Simulation summary

KNaPbHgCl6 in R3 by LDA (remark: doubtful: it includes the strain energy of another functional's geometry) -> energy of mixing from K2PbHgCl6 and Na2PbHgCl6 in the R3 structure 4.517 meV/atom